When La2TiO5 (Pnma) (-2% biaxial strain in the (010) plane) is calculated with r2SCAN0, the calculated smallest direct gap is 6.420 eV.
We ran HSE06@PBE on Ag2TaNbO6 (R3) (+1.2% biaxial strain in the (0001) plane) and found that its calculated smallest direct gap is 3.867 eV.